DFT results

Within DFT (PBEsol), ordered Mg0.5Hg0.5S0.75Se0.25 (space group R-3m) (cell parameters taken from Mg2Sn2S3Se) is found to have an electronic density of states near the Fermi level (within about 0.2 eV) of 0.231 states/eV per atom.
La3Hg3Bi4 (space group I-43d) was studied in MACE-MPA-0 (machine-learned potential) (remark: without LO-TO splitting), where its maximum zone-center phonon frequency (no LO-TO splitting) equals 116 cm-1.
Sn5Si10C (space group P3m1) was studied in DFT (PBEsol), where its calculated band gap E_g equals 0.00 eV.
FeCoPd4Cu10 (space group C2/m) (cell parameters taken from FeCoPd4Ni10) was studied in HSE06 hybrid DFT, where its calculated band gap E_g equals 0.00 eV.
Within r2SCAN+SOC, In4Al3Sb4As3 (space group Imm2) (remark: doubtful: it includes the strain energy of another functional's geometry) is found to have an E_f of -0.31 eV/atom.
Within DFT (PBEsol), TiPt7 (space group Fm-3m) is found to have a calculated band gap E_g of 0.00 eV.
ScCo2C (space group P6222) (+1.2% [1-100] uniaxial strain) was studied in r2SCAN meta-GGA, where its unit cell dimension a equals 4.744 Å, its c-axis length equals 7.017 Å, its calculated density equals 6.418 g/cm³, its avg. NN distance r_NN equals 2.050 Å, its shortest Sc nearest-neighbour distance equals 2.616 Å and its d_max from Sc to its first coordination shell equals 2.900 Å.
Within r2SCAN meta-GGA, ordered Ba0.5Ca0.5AgTeF (space group P4mm) (cell parameters taken from BaSrAg2Te2F2) is found to have a calculated E_g (direct) of 1.698 eV.
Within rev-vdW-DF2, SbOCl (space group P4/nmm) is found to have a median optical excitation energy of 5.266 eV.
Hg2Zn5Te7 (space group I-4m2) was studied in DFT (PBEsol), where its compression modulus equals 48 GPa.
Ge2CuS3 (space group P-3m1) was studied in r2SCAN meta-GGA, where its electronic density of states near the Fermi level (within about 0.2 eV) equals 0.369 states/eV per atom.
Fe3InSn2 (space group P6/mmm) was studied in DFT (PBEsol), where its unit cell dimension a equals 5.239 Å, its c-axis length equals 4.346 Å, its calculated density equals 8.355 g/cm³, its avg. NN distance r_NN equals 2.629 Å, its shortest In nearest-neighbour distance equals 2.619 Å and its d_max from In to its first coordination shell equals 2.619 Å.
Within TPSS, Ni3Ti-type TiPt3 (shear strain of +3.38% between the [0001] and [11-20] directions) is found to have a calculated band gap E_g of 0.00 eV.
Within r2SCAN meta-GGA, LuYMg6 (space group P4/mmm) is found to have an E_f of -0.05 eV/atom.
K2NaFeBr6 (space group Fm-3m) was studied in r2SCAN meta-GGA (remark: not the ground state; doubtful), where its CBM effective mass equals 2.76 m0.
Within PET-OMAD-S (machine-learned potential), Sr8CuN4 (space group R-3m) is found to have a compression modulus of 26 GPa.
ordered HgSe0.8Te0.2 (space group R3m) was studied in PBEsol0 (remark: doubtful: the k-mesh, or the interpolation on it, may be too coarse), where its calculated band gap E_g equals 0.26 eV.
CdGaBiTe (space group R3m) was studied in PET-OMAD-S (machine-learned potential), where its E_f equals -0.14 eV/atom.
Within vdW-DF2, BaNi2Si (space group R3m) (remark: doubtful) is found to have a Fermi velocity averaged over the Fermi surface of 3.327 10⁵ m/s.
Pt3Cu4 (space group R3m) (ε_biax = +1% in the (0001) plane) was studied in HSE12s, where its calculated band gap E_g equals 0.00 eV.
Hg2Zn2STe3 (space group Pmmm) (on the lattice of Hg2Sn2STe3) was studied in GAM, where its electronic density of states near the Fermi level (within about 0.2 eV) equals 0.499 states/eV per atom.
CaZrSiGeO7 (space group P1) (ε_biax = -0.8% in the (001) plane) was studied in r2SCAN meta-GGA, where its ΔE vs. the undeformed cell equals 1.337 meV atom⁻¹ and its mean in-plane stress (negative in compression) equals -1.774 GPa.
K2CdSiTe4 (space group I-42m) (+1% biaxial strain in the (110) plane) was studied in HSE06 hybrid DFT, where its volume per atom equals 34.5 A^3/atom.
MgSnCSe (space group Aem2) was studied in DFT (PBEsol), where its volume per atom equals 20.8 A^3/atom.